4H-SiC (P63mc), Mg on Si's site next to interstitial F, 4H polytype, charge +1, spin 1, on the quasi-cubic site of Si, about Cs symmetry, nucleus: Si with 4 C at 1.85 to 1.89 Å, 1.85 Å from the atom with the most spin, mean of 2 alike, the lower in isotropic coupling's size of 2 such | DD-PBE0 on HSE06 geometries | local spin population from Voronoi analysis 0.002 electrons
HfO2 (Pca21), C on O's site next to a vacancy of O, charge +1, spin 1/2, on the O site with 4 Hf at a mean 2.18 Å and the O site with 4 Hf at a mean 2.18 Å, about C1 symmetry, nucleus: Hf with 6 O at 2.06 to 2.34 Å and 1 C at 2.44 Å, 2.44 Å from the atom with the most spin | DD-PBE0 on HSE06 geometries (remark: this charge is never the stable one; the electron may be partly the host's own) | local spin population from Voronoi analysis 0.039 electrons
diamond cubic silicon, defect pair of a substitutional Bi dopant and a substitutional Pt dopant (Bi_Si–Pt_Si), charge 0, spin 1/2, about Cs symmetry, nucleus: Si with 4 Si at 2.35 to 2.36 Å, 3.47 Å from the atom with the most spin | r²SCAN on HSE06 geometries (remark: the ground state is unsure) | local spin population from Voronoi analysis 0.032 electrons